DFT results

* AlN in P6₃mc, #186, periodically ordered alloy containing 1 Mg_Al per 8 Al lattice sites, wurtzite, charge-neutral Al₇MgN₈ supercell, space group P3m1, uniaxial tension along [0001], other stress components relaxed: r2SCAN volume change (at 14.2% tensile strain) 10.4 %, volume change (at 14.7% tensile strain) 10.9 %, volume change (at 15% tensile strain) 11.1 %, volume change (at 15.3% tensile strain) 11.5 %
* pristine Cu(111), tricarbonyl(trimethylenemethane)ruthenium adsorbed on a full inhibitor layer of acetylacetone (enol) (bound by Hacac → C5H7O2* + ½ H2; 2.7 per nm²), less one molecule per cell,, cell footprint 1.48 nm²: optB88-vdW//r²SCAN+rVV10 (remark: not checked against measurements; the inhibitors move aside, over an unknown barrier) molecular adsorption energy (negative if bound) -0.58 eV
* alpha-Si₃N₄, substitutional yttrium on the silicon site, 6c site, 4 N neighbors, mean distance 1.74 Å, chemical potentials giving the lowest formation energy: Δμ(Y) = -3.22 eV, Δμ(Si) = -1.6 eV (elemental references): r²SCAN with HSE06 band edges (remark: not converged with the cell's size; not checked against measurements) formation energy with Fermi level at valence band top (charge +2) 3.75 eV, formation energy with Fermi level at valence band top (charge 0) 4.36 eV, formation energy with Fermi level at valence band top (charge -1) 6.15 eV, formation energy with Fermi level in mid gap 3.08 eV
* the gas-phase reaction SiCl4(NMe3) → SiCl4 + NMe3: PBE0-D3(BJ) (remark: a ligand is only loosely held) Si-N distance to the leaving ligand in the reactant 3.374 Å, total Wiberg-Mayer bond order to the leaving ligand 0.02, Bader charge on the leaving ligand in the reactant 0.01 e, electronic dissociation energy to unrelaxed fragments 26 kJ/mol
* PH₃⁺ + Cu⁻ ion-pair channel in gas-phase electron–Cu(PH₃) collisions: ωB97M-V//ωB97X-D3(BJ) (remark: not checked against measurements) thermochemical threshold energy at 0 K 9.17 eV
* clean Ge(100) surface in the p(2×2) buckled-dimer reconstruction, etch step CCl4(g) → CCl3 (on 1 Ge) + Cl (on 1 Ge) (CCl4 breaking its C-Cl bond), simulation cell with a 1.28 nm² cross-section parallel to the surface: RPBE//r²SCAN+rVV10 (remark: not checked against measurements) activation barrier (from the adsorbed state) 0.03 eV, transition-state energy (relative to the separated reactants) 0.34 eV, reverse barrier 2.04 eV, overall barrier (largest rise from any state to a later one) 0.34 eV
* the (012) twin boundary in monoclinic ZrO2: PBEsol (remark: not checked against measurements; a lower structure may exist; may depend on the cell's size) grain boundary energy 1.463 J/m²
* polar orthorhombic (Pca21) Hf0.5Zr0.5O2 with uncompensated vacancies on 6.25% of the O sites, stress-free, one quasi-random Hf16Zr16O60 cell, single domain, axis 1 the long one and 3 along the polarization as counted from fluorite: LDA (remark: not checked against measurements) elastic constant C44 90 GPa, elastic constant C55 98 GPa, elastic constant C66 137 GPa